{"compound": "Ba₂ZrTe₄", "space_group": "I4/mmm, No. 139", "system": "-0.8% (001) biaxial strain", "method": "DFT-PBE", "volume [Å³/atom]": 39.2}